Calculated properties

formula; system; theory; remark; thermochemical threshold E_th(0 K) [eV]
gas-phase ion-pair formation e⁻ + IrMeCl3 → IrMeCl2⁺ + Cl⁻ + e⁻; -; B2GP-PLYP-D3(BJ)//ωB97X-D3(BJ); "not checked against measurements; a ground state's spin is unsure"; 8.21
dissociative electron capture by gaseous F₃NO to give NF₃ + O⁻; -; ωB97M-V//ωB97X-D3(BJ); not checked against measurements; 1.42
gas-phase ion-pair formation e⁻ + SiMe2(iPr) → SiMe(iPr)⁺ + CH3⁻ + e⁻; -; CCSD(T)//ωB97X-D3(BJ); not checked against measurements; 10.24
the gas-phase dissociative ionization e⁻ + WClBr4 → WClBr3 + Br⁺ + 2 e⁻; -; ωB97M-V//ωB97X-D3(BJ); "not checked against measurements; far from the other functionals"; 13.55
gas-phase dissociative ionization e⁻ + THF → C4H7O⁺ (SMILES [CH]1CCCO1) + H + 2 e⁻; parent molecule: tetrahydrofuran; B2GP-PLYP-D3(BJ)//ωB97X-D3(BJ); this method's mean absolute error is over its lab check's limit; 10.00
the gas-phase dissociative electron attachment e⁻ + NiFCl → NiCl⁻ + F; -; r2SCAN-D4//ωB97X-D3(BJ); "not checked against measurements; a ground state's spin is unsure"; 3.47
the gas-phase dissociative ionization e⁻ + BClI2 → BClI⁺ + I + 2 e⁻; -; PBE0-D3(BJ)//ωB97X-D3(BJ); not checked against measurements; 10.49
F⁺ fragment ion production via e⁻ + ScF₃ → ScF₂ + F⁺ + 2e⁻ in the gas phase; -; r2SCAN-D4//ωB97X-D3(BJ); not checked against measurements; 24.30
gas-phase electron-impact dissociative ionization MoCl₂(NH₂) + e⁻ → NH₂⁺ + MoCl₂ + 2e⁻; -; ωB97M-V//ωB97X-D3(BJ); not checked against measurements; 14.74
dissociative electron capture by gaseous GeCl₂Br to give GeCl₂ + Br⁻; -; CCSD(T)//ωB97X-D3(BJ); not checked against measurements; -1.94
gas-phase electron-impact dissociative ionization e + MoOCl(OH) → MoCl(OH)⁺ + O + 2e; -; PBE0-D3(BJ)//ωB97X-D3(BJ); not checked against measurements; 14.37
dissociative (e,2e) reaction of gas-phase TaCl yielding Ta⁺ and atomic Cl; -; ωB97M-V//ωB97X-D3(BJ); "not checked against measurements; includes a large, rough spin-orbit shift; a ground state's spin is unsure; an atom's spin-orbit lowering may be too small"; 11.99
gas-phase ion-pair formation e⁻ + Ta(OMe)3 → Ta(OMe)2⁺ + OCH3⁻ + e⁻; -; B2GP-PLYP-D3(BJ)//ωB97X-D3(BJ); "not checked against measurements; a ground state's spin is unsure"; 9.92
dissociative ionization of gaseous W(PH₃) to W + PH₃⁺ + 2 e⁻ by electron impact; -; r2SCAN-D4//ωB97X-D3(BJ); "not checked against measurements; includes a large, rough spin-orbit shift; a ground state's spin is unsure; the neutral has a lower form"; 10.24
neutral F loss channel in DEA to gaseous CHF₂CHF₂ leaving CHF₂CHF⁻ as a loosely bound complex; parent molecule: 1,1,2,2-tetrafluoroethane; r2SCAN-D4//ωB97X-D3(BJ); not checked against measurements; 3.27
gas-phase dissociative ionization e⁻ + SiCl2(NCMe) → SiCl2 + MeCN⁺ + 2 e⁻; NCMe: acetonitrile; PBE0-D3(BJ)//ωB97X-D3(BJ); not checked against measurements; 12.30
Br⁺ fragment ion production via e⁻ + NbBr₂ → NbBr + Br⁺ + 2e⁻ in the gas phase; -; CCSD(T)//ωB97X-D3(BJ); not checked against measurements; 16.12
the gas-phase dissociative electron attachment e⁻ + Sn(OH)(Me-amd) → Sn(Me-amd) + OH⁻; Me-amd: N,N'-dimethylacetamidinato; PBE0-D3(BJ)//ωB97X-D3(BJ); not checked against measurements; 2.20
the gas-phase dissociative ionization e⁻ + PHCl → PH + Cl⁺ + 2 e⁻; -; PBE0-D3(BJ)//ωB97X-D3(BJ); not checked against measurements; 16.35
dissociative electron capture by gaseous AuCl(N₂) to give Au(N₂) + Cl⁻; -; r2SCAN-D4//ωB97X-D3(BJ); "not checked against measurements; a ligand is only loosely held, with no true bond"; 0.92
the gas-phase dissociative electron attachment e⁻ + RhCp(CO)(NMe3) → RhCp(CO)⁻ + NMe3; -; r2SCAN-D4//ωB97X-D3(BJ); not checked against measurements; -0.14
gas-phase dissociative ionization e⁻ + AlH(OMe)2 → Al(OMe)2⁺ + H + 2 e⁻; -; ωB97M-V//ωB97X-D3(BJ); not checked against measurements; 10.46
MoBr₄⁻ + Br dissociation channel of electron attachment to an isolated MoBr₅ molecule; -; r2SCAN-D4//ωB97X-D3(BJ); not checked against measurements; -1.20
ion-pair production in the gas phase (e + C₂H₅Cl → C₂H₅⁺ + Cl⁻ + e); parent molecule: chloroethane; CCSD(T)//ωB97X-D3(BJ); not checked against measurements; 8.12